Relaxed structures from a DFT study of these cases:
- dimethylbis(methylcyclopentadienyl)hafnium adsorbed on bare Ru(0001)
- the reaction Hf(MeCp)2Me2 → HfC7H10* + C6H7* + CH3* (in which further bonds part too; Hf(MeCp)2Me2 = dimethylbis(methylcyclopentadienyl)hafnium) on bare Ru(0001)
- the reaction Hf(MeCp)2Me2 → C14H19Hf* + H* (by C-H scission; Hf(MeCp)2Me2 = dimethylbis(methylcyclopentadienyl)hafnium) on bare Ru(0001)
- the reaction Hf(MeCp)2Me2 → Hf(MeCp)2Me* + Me* (Hf(MeCp)2Me2 = dimethylbis(methylcyclopentadienyl)hafnium) on bare Ru(0001)

They can include metastable forms and reference structures, such as a clean host or a free molecule. Learned potentials proposed many of the starting structures, and made any amorphous part.

A slab (C14H20HfRu100), relaxed in r2SCAN+rVV10 with the first 50 atoms held:
135
Lattice="13.485 0 0 -6.7425 11.6784 0 0 0 30" pbc="T T F"
Ru 0 1.557 6
Ru 2.697 1.557 6
Ru 5.394 1.557 6
Ru 8.091 1.557 6
Ru 10.788 1.557 6
Ru -1.348 3.893 6
Ru 1.348 3.893 6
Ru 4.045 3.893 6
Ru 6.742 3.893 6
Ru 9.44 3.893 6
Ru -2.697 6.228 6
Ru 0 6.228 6
Ru 2.697 6.228 6
Ru 5.394 6.228 6
Ru 8.091 6.228 6
Ru -4.045 8.564 6
Ru -1.348 8.564 6
Ru 1.348 8.564 6
Ru 4.045 8.564 6
Ru 6.742 8.564 6
Ru -5.394 10.9 6
Ru -2.697 10.9 6
Ru 0 10.9 6
Ru 2.697 10.9 6
Ru 5.394 10.9 6
Ru 1.348 0.779 8.126
Ru 4.045 0.779 8.126
Ru 6.742 0.779 8.126
Ru 9.44 0.779 8.126
Ru 12.136 0.779 8.126
Ru 0 3.114 8.126
Ru 2.697 3.114 8.126
Ru 5.394 3.114 8.126
Ru 8.091 3.114 8.126
Ru 10.788 3.114 8.126
Ru -1.348 5.45 8.126
Ru 1.348 5.45 8.126
Ru 4.045 5.45 8.126
Ru 6.742 5.45 8.126
Ru 9.44 5.45 8.126
Ru -2.697 7.786 8.126
Ru 0 7.786 8.126
Ru 2.697 7.786 8.126
Ru 5.394 7.786 8.126
Ru 8.091 7.786 8.126
Ru -4.045 10.121 8.126
Ru -1.348 10.121 8.126
Ru 1.348 10.121 8.126
Ru 4.045 10.121 8.126
Ru 6.742 10.121 8.126
Ru -0.002 1.551 10.248
Ru 5.394 1.558 10.249
Ru 8.088 1.559 10.245
Ru 10.792 1.555 10.247
Ru -1.352 3.897 10.233
Ru 1.347 3.886 10.242
Ru -2.69 6.226 10.244
Ru 0.008 6.224 10.22
Ru 5.397 6.229 10.248
Ru -1.337 8.577 10.233
Ru -0.016 10.9 10.231
Ru 2.708 10.899 10.211
Ru 2.704 1.558 10.255
Ru 4.045 3.888 10.262
Ru 6.749 3.892 10.251
Ru 9.438 3.885 10.257
Ru 2.688 6.232 10.265
Ru 8.088 6.224 10.256
Ru -4.051 8.57 10.252
Ru 1.35 8.561 10.253
Ru 4.037 8.573 10.258
Ru 6.742 8.56 10.252
Ru -5.39 10.892 10.26
Ru -2.702 10.902 10.257
Ru 5.399 10.898 10.258
Ru 1.353 0.736 12.292
Ru 12.131 0.732 12.287
Ru 4.049 0.774 12.304
Ru 6.746 0.786 12.303
Ru 9.438 0.776 12.293
Ru 2.727 3.104 12.297
Ru 5.405 3.113 12.305
Ru 8.078 3.109 12.295
Ru 10.756 3.089 12.302
Ru -1.306 5.446 12.33
Ru 4.086 5.426 12.28
Ru 6.715 5.424 12.303
Ru 9.426 5.476 12.317
Ru -2.708 7.782 12.314
Ru -0.049 7.788 12.309
Ru 5.421 7.803 12.292
Ru 8.117 7.772 12.335
Ru -1.338 10.124 12.317
Ru 6.744 10.121 12.298
Ru -4.033 10.157 12.304
Ru 1.356 10.215 12.301
Ru 4.044 10.157 12.3
Ru -0.004 3.062 12.355
Ru 1.376 5.425 12.407
Ru 2.769 7.772 12.404
C -4.032 7.008 14.023
C -0.797 5.102 14.426
H 9.457 5.967 14.429
H -3.121 7.512 14.424
Hf 1.175 8.825 14.414
H 10.631 3.014 14.518
C 0.616 3.207 14.462
C -0.749 3.632 14.469
C 1.473 4.406 14.452
C 0.608 5.549 14.487
H 8.582 7.519 14.488
C 3.343 7.644 14.539
H 4.426 7.839 14.557
H 6.609 0.783 14.91
H 0.947 2.256 14.864
H 2.474 4.399 14.868
H 11.796 1.764 15.015
C 11.601 2.838 15.033
H -1.553 5.617 15.016
H 3.204 6.642 14.959
H 0.88 6.435 15.055
H -1.661 10.23 15.136
H 3.052 8.345 15.371
H 8.264 0.736 15.524
C -0.786 9.88 15.67
C 7.234 0.456 15.751
C 0.345 10.671 15.992
H 11.418 3.151 16.07
H -1.285 7.75 16.107
C -0.591 8.574 16.187
H 6.91 1.02 16.631
C 1.252 9.834 16.694
C 0.667 8.545 16.832
H 2.209 10.145 17.093
H 1.105 7.698 17.341

A slab (C14H20HfRu100), relaxed in r2SCAN+rVV10 with the first 50 atoms held:
135
Lattice="13.485 0 0 -6.7425 11.6784 0 0 0 30" pbc="T T F"
Ru 0 1.557 6
Ru 2.697 1.557 6
Ru 5.394 1.557 6
Ru 8.091 1.557 6
Ru 10.788 1.557 6
Ru -1.348 3.893 6
Ru 1.348 3.893 6
Ru 4.045 3.893 6
Ru 6.742 3.893 6
Ru 9.44 3.893 6
Ru -2.697 6.228 6
Ru 0 6.228 6
Ru 2.697 6.228 6
Ru 5.394 6.228 6
Ru 8.091 6.228 6
Ru -4.045 8.564 6
Ru -1.348 8.564 6
Ru 1.348 8.564 6
Ru 4.045 8.564 6
Ru 6.742 8.564 6
Ru -5.394 10.9 6
Ru -2.697 10.9 6
Ru 0 10.9 6
Ru 2.697 10.9 6
Ru 5.394 10.9 6
Ru 1.348 0.779 8.126
Ru 4.045 0.779 8.126
Ru 6.742 0.779 8.126
Ru 9.44 0.779 8.126
Ru 12.136 0.779 8.126
Ru 0 3.114 8.126
Ru 2.697 3.114 8.126
Ru 5.394 3.114 8.126
Ru 8.091 3.114 8.126
Ru 10.788 3.114 8.126
Ru -1.348 5.45 8.126
Ru 1.348 5.45 8.126
Ru 4.045 5.45 8.126
Ru 6.742 5.45 8.126
Ru 9.44 5.45 8.126
Ru -2.697 7.786 8.126
Ru 0 7.786 8.126
Ru 2.697 7.786 8.126
Ru 5.394 7.786 8.126
Ru 8.091 7.786 8.126
Ru -4.045 10.121 8.126
Ru -1.348 10.121 8.126
Ru 1.348 10.121 8.126
Ru 4.045 10.121 8.126
Ru 6.742 10.121 8.126
Ru -0.005 1.551 10.242
Ru 2.694 1.563 10.245
Ru 8.092 1.554 10.248
Ru 9.443 3.894 10.248
Ru -2.709 6.228 10.238
Ru 0.02 6.221 10.248
Ru 5.399 6.229 10.24
Ru 8.093 6.23 10.249
Ru -1.351 8.584 10.218
Ru 1.354 8.569 10.232
Ru 4.045 8.575 10.232
Ru 0.007 10.886 10.25
Ru 5.404 1.559 10.265
Ru 10.789 1.559 10.255
Ru -1.351 3.882 10.268
Ru 1.345 3.892 10.252
Ru 4.045 3.889 10.252
Ru 6.745 3.892 10.251
Ru 2.671 6.231 10.273
Ru -4.059 8.57 10.252
Ru 6.746 8.564 10.258
Ru -5.392 10.903 10.258
Ru -2.699 10.9 10.25
Ru 2.688 10.894 10.256
Ru 5.403 10.911 10.255
Ru 1.358 0.766 12.295
Ru 4.032 0.776 12.299
Ru 6.731 0.77 12.316
Ru 9.453 0.793 12.293
Ru 12.143 0.782 12.292
Ru 2.743 3.072 12.275
Ru 5.394 3.103 12.323
Ru 8.106 3.131 12.323
Ru 10.757 3.085 12.305
Ru -1.389 5.444 12.277
Ru 4.064 5.439 12.294
Ru 9.398 5.44 12.29
Ru 6.769 5.451 12.293
Ru -0.106 7.741 12.331
Ru -2.718 7.82 12.297
Ru 5.431 7.809 12.281
Ru 8.086 7.785 12.299
Ru -4.056 10.139 12.297
Ru 6.761 10.129 12.297
Ru -1.373 10.162 12.286
Ru 4.068 10.156 12.298
Ru -0.008 3.111 12.373
Ru 1.352 5.412 12.418
Ru 2.792 7.732 12.372
Ru 1.351 10.145 12.393
H 6.745 2.337 13.391
C -1.262 7.154 14.058
H 0.576 2.845 14.183
H -1.507 6.059 14.2
C 3.752 7.082 14.211
H -2.269 7.691 14.2
H 4.045 5.992 14.276
H 4.259 9.766 14.318
H 4.7 7.627 14.419
C 0.37 3.937 14.468
Hf 1.263 7.756 14.549
C 1.272 10.154 14.477
H 2.521 4.461 14.565
C 1.499 4.821 14.685
H 10.841 3.843 14.848
H -0.935 9.931 14.803
H -0.901 7.365 15.094
H 3.272 7.179 15.227
C 0.075 9.795 15.18
C 3.778 10.198 15.228
H 3.907 11.281 15.174
C 2.345 9.838 15.384
H 11.681 2.434 15.47
C -0.614 4.209 15.473
C -1.919 3.513 15.614
C 1.155 5.663 15.825
H 4.389 9.817 16.051
C -0.121 5.224 16.282
C 0.396 9.199 16.426
H 1.91 6.024 16.524
C 1.804 9.223 16.547
H 11.116 3.695 16.591
H -0.644 5.632 17.14
H -0.302 8.835 17.167
H 2.373 8.89 17.406

A slab (C14H20HfRu100), relaxed in r2SCAN+rVV10 with the first 50 atoms held:
135
Lattice="13.485 0 0 -6.7425 11.6784 0 0 0 30" pbc="T T F"
Ru 0 1.557 6
Ru 2.697 1.557 6
Ru 5.394 1.557 6
Ru 8.091 1.557 6
Ru 10.788 1.557 6
Ru -1.348 3.893 6
Ru 1.348 3.893 6
Ru 4.045 3.893 6
Ru 6.742 3.893 6
Ru 9.44 3.893 6
Ru -2.697 6.228 6
Ru 0 6.228 6
Ru 2.697 6.228 6
Ru 5.394 6.228 6
Ru 8.091 6.228 6
Ru -4.045 8.564 6
Ru -1.348 8.564 6
Ru 1.348 8.564 6
Ru 4.045 8.564 6
Ru 6.742 8.564 6
Ru -5.394 10.9 6
Ru -2.697 10.9 6
Ru 0 10.9 6
Ru 2.697 10.9 6
Ru 5.394 10.9 6
Ru 1.348 0.779 8.126
Ru 4.045 0.779 8.126
Ru 6.742 0.779 8.126
Ru 9.44 0.779 8.126
Ru 12.136 0.779 8.126
Ru 0 3.114 8.126
Ru 2.697 3.114 8.126
Ru 5.394 3.114 8.126
Ru 8.091 3.114 8.126
Ru 10.788 3.114 8.126
Ru -1.348 5.45 8.126
Ru 1.348 5.45 8.126
Ru 4.045 5.45 8.126
Ru 6.742 5.45 8.126
Ru 9.44 5.45 8.126
Ru -2.697 7.786 8.126
Ru 0 7.786 8.126
Ru 2.697 7.786 8.126
Ru 5.394 7.786 8.126
Ru 8.091 7.786 8.126
Ru -4.045 10.121 8.126
Ru -1.348 10.121 8.126
Ru 1.348 10.121 8.126
Ru 4.045 10.121 8.126
Ru 6.742 10.121 8.126
Ru 2.696 1.549 10.238
Ru -0.001 1.557 10.249
Ru 5.388 1.564 10.248
Ru 8.091 1.556 10.248
Ru 10.786 1.562 10.241
Ru 1.35 3.893 10.237
Ru 4.045 3.886 10.249
Ru 6.74 3.883 10.249
Ru 2.684 6.228 10.236
Ru 4.034 8.578 10.239
Ru -0.013 10.901 10.21
Ru 2.713 10.899 10.226
Ru -1.353 3.896 10.254
Ru 9.429 3.892 10.258
Ru -2.702 6.232 10.255
Ru 0.005 6.235 10.252
Ru 5.392 6.226 10.258
Ru 8.094 6.226 10.25
Ru -4.041 8.565 10.251
Ru -1.341 8.566 10.262
Ru 1.351 8.562 10.261
Ru 6.748 8.57 10.25
Ru -5.395 10.891 10.261
Ru -2.701 10.901 10.259
Ru 5.398 10.901 10.261
Ru 1.36 0.725 12.304
Ru 4.073 0.764 12.295
Ru 6.739 0.788 12.302
Ru 9.437 0.782 12.296
Ru 12.108 0.752 12.295
Ru -0.035 3.091 12.317
Ru 5.407 3.099 12.299
Ru 8.088 3.102 12.301
Ru 10.742 3.108 12.296
Ru -1.402 5.449 12.29
Ru 9.475 5.429 12.3
Ru 4.05 5.453 12.282
Ru 6.742 5.466 12.326
Ru -2.72 7.793 12.293
Ru 2.761 7.766 12.346
Ru 5.402 7.774 12.323
Ru 8.074 7.772 12.332
Ru -4.039 10.125 12.302
Ru -1.362 10.146 12.294
Ru 4.032 10.121 12.315
Ru 1.334 10.222 12.298
Ru 6.735 10.16 12.301
Ru 2.714 3.104 12.358
Ru 1.384 5.437 12.357
Ru -0.031 7.784 12.402
C 6.758 6.983 14.019
C 1.567 2.495 14.419
C 0.178 2.959 14.447
C 0.251 4.407 14.397
H 6.772 5.95 14.442
H 5.852 7.475 14.431
C 2.457 3.618 14.48
C 1.631 4.84 14.457
H 7.636 7.51 14.459
Hf 1.619 8.922 14.46
C -0.39 7.759 14.591
H 1.847 1.494 14.741
H -0.591 5.025 14.701
H -1.339 7.223 14.667
H 12.537 1.173 14.895
H 3.434 3.577 14.944
H 11.611 2.675 15.037
H 1.943 5.731 14.991
H -0.616 8.719 15.101
H 5.293 9.843 15.063
H 9.819 0.005 15.244
C -0.891 2.225 15.205
H 0.287 7.185 15.267
C 2.688 10.824 15.773
C 4.912 9.515 16.036
C 3.434 9.679 16.145
H 0.553 11.377 16.088
H 5.208 8.478 16.192
C 1.356 10.668 16.233
H -0.682 2.243 16.282
C 2.54 8.796 16.811
H 5.407 10.118 16.804
C 1.271 9.423 16.898
H 2.811 7.84 17.239
H 0.389 9.008 17.364

A slab (C14H20HfRu100), relaxed in r2SCAN+rVV10 with the first 50 atoms held:
135
Lattice="13.485 0 0 -6.7425 11.6784 0 0 0 30" pbc="T T F"
Ru 0 1.557 6
Ru 2.697 1.557 6
Ru 5.394 1.557 6
Ru 8.091 1.557 6
Ru 10.788 1.557 6
Ru -1.349 3.893 6
Ru 1.348 3.893 6
Ru 4.045 3.893 6
Ru 6.742 3.893 6
Ru 9.439 3.893 6
Ru -2.697 6.229 6
Ru 0 6.229 6
Ru 2.697 6.229 6
Ru 5.394 6.229 6
Ru 8.091 6.229 6
Ru -4.046 8.564 6
Ru -1.349 8.564 6
Ru 1.348 8.564 6
Ru 4.045 8.564 6
Ru 6.742 8.564 6
Ru -5.394 10.9 6
Ru -2.697 10.9 6
Ru 0 10.9 6
Ru 2.697 10.9 6
Ru 5.394 10.9 6
Ru 1.348 0.779 8.126
Ru 4.045 0.779 8.126
Ru 6.742 0.779 8.126
Ru 9.439 0.779 8.126
Ru 12.136 0.779 8.126
Ru 0 3.114 8.126
Ru 2.697 3.114 8.126
Ru 5.394 3.114 8.126
Ru 8.091 3.114 8.126
Ru 10.788 3.114 8.126
Ru -1.349 5.45 8.126
Ru 1.348 5.45 8.126
Ru 4.045 5.45 8.126
Ru 6.742 5.45 8.126
Ru 9.439 5.45 8.126
Ru -2.697 7.786 8.126
Ru 0 7.786 8.126
Ru 2.697 7.786 8.126
Ru 5.394 7.786 8.126
Ru 8.091 7.786 8.126
Ru -4.046 10.121 8.126
Ru -1.349 10.121 8.126
Ru 1.348 10.121 8.126
Ru 4.045 10.121 8.126
Ru 6.742 10.121 8.126
Ru 2.693 1.56 10.248
Ru 5.393 1.554 10.247
Ru 8.084 1.561 10.236
Ru 1.347 3.886 10.233
Ru 6.743 3.89 10.245
Ru 0.004 6.236 10.238
Ru 1.346 8.561 10.245
Ru -2.7 10.898 10.244
Ru -0.001 10.898 10.246
Ru 2.707 10.898 10.24
Ru 5.382 10.903 10.204
Ru -0.005 1.55 10.268
Ru 10.805 1.557 10.276
Ru -1.355 3.878 10.253
Ru 4.048 3.896 10.256
Ru 9.434 3.897 10.253
Ru -2.7 6.233 10.256
Ru 2.703 6.233 10.259
Ru 5.393 6.221 10.252
Ru 8.096 6.225 10.256
Ru -4.041 8.566 10.25
Ru -1.343 8.562 10.25
Ru 4.046 8.57 10.251
Ru 6.746 8.56 10.256
Ru -5.393 10.902 10.265
Ru 4.088 0.78 12.282
Ru 6.75 0.77 12.297
Ru 9.347 0.766 12.299
Ru 2.744 3.12 12.287
Ru 5.393 3.11 12.294
Ru 8.066 3.114 12.291
Ru -1.364 5.471 12.299
Ru 1.386 5.457 12.297
Ru 4.053 5.462 12.301
Ru 6.747 5.454 12.302
Ru 9.422 5.461 12.295
Ru 5.4 7.736 12.293
Ru -2.705 7.804 12.302
Ru 0.004 7.823 12.295
Ru 2.706 7.81 12.303
Ru 8.099 7.772 12.299
Ru -4.02 10.085 12.289
Ru -1.351 10.123 12.301
Ru 1.362 10.12 12.298
Ru 6.743 10.094 12.31
Ru 1.379 0.795 12.365
Ru 10.747 3.148 12.355
Ru -0.026 3.2 12.402
Ru 3.999 10.08 12.371
Ru 12.173 0.777 12.489
H 10.763 1.465 13.256
C 5.324 10.842 13.77
H 2.355 0.306 14.059
C 0.017 4.506 14.101
H 6.322 10.257 14.056
H 0.985 5.092 14.24
H -0.802 5.288 14.199
H 9.862 3.374 14.533
H 2.612 2.983 14.573
C 1.768 0.911 14.804
H 4.854 10.801 14.761
Hf -0.524 2.095 14.896
C 2.022 2.265 15.143
H 10.068 0.767 15.17
H -0.027 4.153 15.177
C 10.528 2.947 15.285
H -5.521 9.923 15.272
H -2.515 5.669 15.402
C 10.595 1.577 15.654
C 1.099 0.292 15.909
C -5.839 10.508 16.136
C 11.277 3.704 16.218
C -2.21 5.191 16.335
C 1.445 2.516 16.402
H 6.611 10.242 16.365
H -1.241 5.595 16.636
C 11.426 1.479 16.783
C 0.91 1.291 16.878
H 1.482 3.45 16.944
H -5.229 10.198 16.99
C 11.863 2.791 17.119
H -2.936 5.486 17.098
H 11.665 0.569 17.313
H 0.469 1.134 17.85
H -0.997 3.061 17.958

A slab (C14H20HfRu100), relaxed in r2SCAN+rVV10 with the first 50 atoms held:
135
Lattice="13.485 0 0 -6.7425 11.6784 0 0 0 30" pbc="T T F"
Ru 0 1.557 6
Ru 2.697 1.557 6
Ru 5.394 1.557 6
Ru 8.091 1.557 6
Ru 10.788 1.557 6
Ru -1.348 3.893 6
Ru 1.348 3.893 6
Ru 4.045 3.893 6
Ru 6.742 3.893 6
Ru 9.44 3.893 6
Ru -2.697 6.228 6
Ru 0 6.228 6
Ru 2.697 6.228 6
Ru 5.394 6.228 6
Ru 8.091 6.228 6
Ru -4.045 8.564 6
Ru -1.348 8.564 6
Ru 1.348 8.564 6
Ru 4.045 8.564 6
Ru 6.742 8.564 6
Ru -5.394 10.9 6
Ru -2.697 10.9 6
Ru 0 10.9 6
Ru 2.697 10.9 6
Ru 5.394 10.9 6
Ru 1.348 0.779 8.126
Ru 4.045 0.779 8.126
Ru 6.742 0.779 8.126
Ru 9.44 0.779 8.126
Ru 12.136 0.779 8.126
Ru 0 3.114 8.126
Ru 2.697 3.114 8.126
Ru 5.394 3.114 8.126
Ru 8.091 3.114 8.126
Ru 10.788 3.114 8.126
Ru -1.348 5.45 8.126
Ru 1.348 5.45 8.126
Ru 4.045 5.45 8.126
Ru 6.742 5.45 8.126
Ru 9.44 5.45 8.126
Ru -2.697 7.786 8.126
Ru 0 7.786 8.126
Ru 2.697 7.786 8.126
Ru 5.394 7.786 8.126
Ru 8.091 7.786 8.126
Ru -4.045 10.121 8.126
Ru -1.348 10.121 8.126
Ru 1.348 10.121 8.126
Ru 4.045 10.121 8.126
Ru 6.742 10.121 8.126
Ru 2.693 1.56 10.249
Ru 5.393 1.554 10.247
Ru 8.084 1.561 10.236
Ru 1.347 3.886 10.234
Ru 6.743 3.891 10.245
Ru 0.004 6.236 10.239
Ru 1.346 8.562 10.245
Ru -2.7 10.898 10.244
Ru -0.001 10.899 10.246
Ru 2.706 10.899 10.24
Ru 5.381 10.903 10.204
Ru -0.005 1.549 10.268
Ru 10.805 1.557 10.275
Ru -1.354 3.878 10.253
Ru 4.047 3.896 10.256
Ru 9.434 3.897 10.252
Ru -2.7 6.233 10.256
Ru 2.703 6.233 10.259
Ru 5.393 6.222 10.252
Ru 8.096 6.226 10.256
Ru -4.042 8.566 10.25
Ru -1.343 8.563 10.25
Ru 4.046 8.57 10.251
Ru 6.746 8.56 10.256
Ru -5.393 10.903 10.266
Ru 4.088 0.78 12.281
Ru 6.75 0.771 12.296
Ru 9.347 0.766 12.298
Ru 2.744 3.121 12.288
Ru 5.393 3.11 12.294
Ru 8.066 3.114 12.291
Ru -1.364 5.471 12.299
Ru 1.386 5.457 12.298
Ru 4.052 5.462 12.301
Ru 6.746 5.454 12.302
Ru 9.421 5.461 12.295
Ru 5.4 7.736 12.293
Ru -2.705 7.804 12.302
Ru 0.005 7.823 12.295
Ru 2.705 7.81 12.303
Ru 8.099 7.772 12.299
Ru -4.021 10.085 12.289
Ru -1.352 10.123 12.301
Ru 1.363 10.12 12.298
Ru 6.743 10.095 12.31
Ru 1.381 0.794 12.366
Ru 10.747 3.148 12.354
Ru -0.028 3.199 12.403
Ru 3.997 10.08 12.372
Ru 12.173 0.778 12.488
H 10.763 1.469 13.255
C 5.322 10.841 13.768
H 2.358 0.311 14.061
C 0.015 4.503 14.104
H 6.322 10.255 14.054
H 0.985 5.087 14.244
H -0.802 5.287 14.201
H 9.866 3.379 14.535
H 2.609 2.987 14.577
C 1.767 0.914 14.803
H 4.858 10.803 14.762
Hf -0.527 2.097 14.901
C 2.019 2.267 15.145
H 10.064 0.771 15.17
H -0.032 4.152 15.18
C 10.529 2.949 15.288
H -5.527 9.926 15.266
H -2.51 5.672 15.413
C 10.591 1.579 15.656
C 1.095 0.294 15.906
C -5.844 10.509 16.132
C 11.279 3.704 16.223
C -2.204 5.19 16.344
C 1.443 2.517 16.406
H 6.606 10.245 16.36
H -1.233 5.591 16.645
C 11.421 1.477 16.784
C 0.907 1.291 16.878
H 1.479 3.45 16.948
H -5.234 10.197 16.984
C 11.862 2.787 17.123
H -2.927 5.484 17.11
H 11.659 0.566 17.313
H 0.463 1.132 17.849
H -1 3.054 17.963

A slab (C14H20HfRu100), relaxed in r2SCAN+rVV10 with the first 50 atoms held:
135
Lattice="13.485 0 0 -6.7425 11.6784 0 0 0 30" pbc="T T F"
Ru 0 1.557 6
Ru 2.697 1.557 6
Ru 5.394 1.557 6
Ru 8.091 1.557 6
Ru 10.788 1.557 6
Ru -1.349 3.893 6
Ru 1.348 3.893 6
Ru 4.045 3.893 6
Ru 6.742 3.893 6
Ru 9.439 3.893 6
Ru -2.697 6.229 6
Ru 0 6.229 6
Ru 2.697 6.229 6
Ru 5.394 6.229 6
Ru 8.091 6.229 6
Ru -4.046 8.564 6
Ru -1.349 8.564 6
Ru 1.348 8.564 6
Ru 4.045 8.564 6
Ru 6.742 8.564 6
Ru -5.394 10.9 6
Ru -2.697 10.9 6
Ru 0 10.9 6
Ru 2.697 10.9 6
Ru 5.394 10.9 6
Ru 1.348 0.779 8.126
Ru 4.045 0.779 8.126
Ru 6.742 0.779 8.126
Ru 9.439 0.779 8.126
Ru 12.136 0.779 8.126
Ru 0 3.114 8.126
Ru 2.697 3.114 8.126
Ru 5.394 3.114 8.126
Ru 8.091 3.114 8.126
Ru 10.788 3.114 8.126
Ru -1.349 5.45 8.126
Ru 1.348 5.45 8.126
Ru 4.045 5.45 8.126
Ru 6.742 5.45 8.126
Ru 9.439 5.45 8.126
Ru -2.697 7.786 8.126
Ru 0 7.786 8.126
Ru 2.697 7.786 8.126
Ru 5.394 7.786 8.126
Ru 8.091 7.786 8.126
Ru -4.046 10.121 8.126
Ru -1.349 10.121 8.126
Ru 1.348 10.121 8.126
Ru 4.045 10.121 8.126
Ru 6.742 10.121 8.126
Ru 2.694 1.552 10.237
Ru 5.395 1.562 10.247
Ru 8.094 1.566 10.222
Ru 4.056 3.902 10.241
Ru -2.698 6.229 10.241
Ru 2.698 6.23 10.244
Ru -5.399 10.904 10.246
Ru 0 10.895 10.237
Ru 2.7 10.888 10.206
Ru -0.005 1.55 10.272
Ru 10.791 1.557 10.27
Ru -1.347 3.883 10.257
Ru 1.349 3.89 10.255
Ru 6.745 3.9 10.257
Ru 9.433 3.886 10.255
Ru -0.001 6.235 10.264
Ru 5.394 6.234 10.253
Ru 8.089 6.235 10.256
Ru -4.045 8.563 10.261
Ru -1.346 8.565 10.255
Ru 1.347 8.558 10.251
Ru 4.045 8.559 10.254
Ru 6.743 8.567 10.255
Ru -2.698 10.898 10.25
Ru 5.394 10.906 10.265
Ru 9.38 0.735 12.277
Ru 4.07 0.756 12.308
Ru 6.782 0.765 12.287
Ru 0.002 3.144 12.285
Ru 2.704 3.144 12.309
Ru 5.442 3.147 12.307
Ru 8.081 3.108 12.307
Ru -1.319 5.47 12.293
Ru 1.342 5.472 12.293
Ru 4.055 5.494 12.295
Ru 6.74 5.452 12.303
Ru 9.408 5.48 12.288
Ru -2.695 7.787 12.3
Ru 0.005 7.799 12.311
Ru 2.695 7.783 12.306
Ru 5.396 7.791 12.303
Ru 8.089 7.789 12.306
Ru -4.053 10.077 12.294
Ru -1.323 10.104 12.294
Ru 1.344 10.122 12.297
Ru 4.019 10.097 12.29
Ru 6.736 10.084 12.29
Ru 1.386 0.799 12.408
Ru 12.117 0.754 12.415
Ru 10.786 3.199 12.41
H 12.872 0.128 14.135
C 3.884 2.315 14.347
C 3.825 0.869 14.437
C 2.549 2.852 14.44
C 1.641 1.701 14.531
C 11.132 3.769 14.533
H -1.794 4.716 14.526
C 2.411 0.499 14.567
Hf 10.113 1.63 14.583
H 4.777 2.893 14.601
C 11.985 0.37 14.802
H -4.192 10.029 14.808
H 4.602 0.283 14.914
H 2.329 3.81 14.895
H 6.96 1.171 15.017
H 0.653 1.787 14.959
H 10.249 4.021 15.147
H 4.911 11.063 15.141
H -1.688 3.126 15.155
H 7.363 4.001 15.192
H -5.777 10.697 15.22
C -4.707 10.897 15.247
H 12.481 0.871 15.647
C 7.842 1.223 15.643
H 1.798 10.787 15.671
C 8.668 0.13 16.001
C 7.725 3.758 16.197
C 8.346 2.4 16.251
H -4.388 10.945 16.297
H 8.428 4.538 16.498
C 9.694 0.623 16.839
H 6.869 3.813 16.877
C 9.506 2.022 16.981
H 10.485 0.041 17.285
H 10.119 2.691 17.568
